Simulation summary

GAM gives a ruthenium dopant on a copper site in stannite-type Cu2HgSnSe4 (on 1 of 8 sublattice sites) a theoretical occupied-unoccupied gap of 0.000 eV. DFT (LDA) gives an orthorhombic Ni3Al2(100) slab (space group Fdd2) (thickness t = 4.2 Å) a work function of 4.80 eV. DFT (PBEsol) gives tetragonal Sr2MgS2I2 (space group I4/mmm) an orientationally averaged effective hole mass (harmonic average) of 0.743 m₀, a Voigt–Reuss–Hill shear modulus of 19.14 GPa, a Hill Young's modulus E_H of 49.33 GPa, a C11 of 79.13 GPa, a C12 of 29.18 GPa and a C13 of 19.35 GPa. DFT (r2SCAN) predicts that the (001) surface of Sr2VN3 (space group C2/c) (12.2 Å film) has an E_vac − E_CBM of 2.01 eV. DFT (LDA) predicts that Ge7SiC4 (space group P3m1) has an electronic DOS in a window of about ±0.4 eV centered on the Fermi energy of 0.180 states/eV per atom. hybrid DFT (HSE06) gives a (110)-oriented film of WIr (~8 Å thick, outermost Ir replaced by Pt) an electronic DOS in a window of about ±0.2 eV centered on the Fermi energy of 0.514 states/eV per atom. DFT (r2SCAN) predicts that a trigonal Hg2Zn2SeTe3(11-20) slab (space group P3m1) (thickness t = 10.9 Å) has an E_vac − E_CBM of 4.23 eV. DFT (PBEsol) predicts that rhombohedral Mg2Zn3S3Te2 (space group R3m) has a C13 of 35.16 GPa, a C33 of 90.86 GPa, a C44 of 17.27 GPa, a polycrystalline Poisson's ratio ν (Hill average) of 0.329, a v_L (polycrystal) of 4.526 km/s and a shear sound speed (polycrystalline) of 2.284 km/s.